Simulation summary

compound & space group & case & functional & calculated band gap [eV] \\
\hline
rhombohedral cesium tribromide & R$\bar{3}$m & (11$\bar{2}$0)-oriented surface, film thickness 6.4 Å & DFT-r2SCAN & 2.4 \\